According to DFT-r2SCAN, intermetallic HfTa2Cr8Al [P3m1] (remark: metallic, and in good metals electrons carry most of the heat) has a K/μ of 2.69, a longitudinal elastic wave velocity (v_l) of 5.84 km s⁻¹, a transverse speed of sound of 2.91 km s⁻¹, a Debye-averaged speed of sound of 3.27 km s⁻¹, a Debye temperature T_D of 407 K and a minimum lattice thermal conductivity κ_min of 1.1 W/m·K.
According to DFT-r2SCAN, RhAg2Zn5 [I4/mmm] has a volume-normalized absorption cross section of a small nanosphere in water (400–700 nm) of 20 μm²/μm³ and a volume-normalized absorption cross section of a small nanosphere in water (700–1350 nm) of 3.9 μm²/μm³.
At the r2SCAN+U shifted to the HSE06 gap level, Ca2AlWO6 [P21/c] shows a static refractive index n(0) of 2.15, a high-frequency dielectric constant ε_∞ of 4.60, a refractive index at a wavelength of 589 nm of 1.84, a zero-frequency electronic birefringence Δn(0) of 0.030, a double refraction for 589 nm light of 0.184 and a direct absorption onset at α = 1 μm⁻¹ of 1.70 eV.
At the DFT-r2SCAN level, AcMoN3 (actinium molybdenum nitride) [C2/c] shows an energy above the convex hull of 17 meV atom⁻¹, an E_coh of 5.78 eV atom⁻¹, a density ρ of 6.96 g/cm3 and a formation energy with SOC of -1.069 eV atom⁻¹.
According to DFT-r2SCAN, WMo2Cr3 [Cmmm] has a site-resolved magnetic moment (W) of -0.26 μ_B and a site-resolved magnetic moment (Mo) of -0.35 μ_B.
According to r2SCAN+SOC, KGaSe2 (potassium gallium selenide) [C2/c] has a spin splitting of the valence band of 0.00 meV, a valence-band spin-splitting coefficient α of 0.00 eV Å, a spin-orbit-induced spin splitting in the conduction band of 0.00 meV and a spin-splitting parameter α of the conduction band of 0.00 eV Å.
At the r2SCAN+U level, BrO2PuSr [P21/m] shows an average net Bader charge per Sr atom of 1.59 e, an average net Bader charge per Pu atom of 2.00 e, an average net Bader charge per O atom of -1.38 e and an average net Bader charge per Br atom of -0.82 e.
At the r2SCAN+rVV10 level, CsZnPuSe3 (cesium zinc plutonium selenide) [Cmcm] shows a mean energy of the filled plutonium 5f states measured from the valence band edge of -0.71 eV, an electron occupation of the 4p subshell per selenium atom of 4.8 and a mean energy of the filled selenium 4p states measured from the valence band edge of -2.71 eV.